β-Si<sub>3</sub>N<sub>4</sub>(0001) with 6.0 NH<sub>2</sub>/nm² and 6.0 NH/nm², band of the symmetric N-H stretch of NH2 bonded to Si (one mode per cell) at the reacting site after the step N-H* + HfI4 → N-HfI3* + HI, 1.5 nm² cell / DFT (PBEsol) (remark: not checked against measurements; the product may have lower forms) / out-of-plane IR intensity per cell 1.9 km/mol
otherwise H-covered Si(110), band of the rock of SiH3 bonded to Si (mixed with the rock of SiH3 bonded to Ge; 2 modes per cell) at the reacting site after the step Si2H6(g) → SiH3* + SiH3* (at two bonded surface atoms (bare Si and bare Ge)), 1.3 nm² cell / rev-vdW-DF2 (remark: not checked against measurements; the product may have lower forms) / out-of-plane IR intensity per cell 0.9 km/mol
amorphous SiO<sub>2</sub> surface model (OH coverage = 4.1 nm⁻²), band of the bend of OH bonded to Hf and Si (one mode per cell) at the reacting site before the step O-H* + O-HfI3* → (O)2HfI2* + HI (earlier: HfI4 binds at O-H and loses I as HI), 1.5 nm² cell / rev-vdW-DF2 (remark: not checked against measurements; one small patch, and a learned potential made the glass) / out-of-plane IR intensity per cell 34 km/mol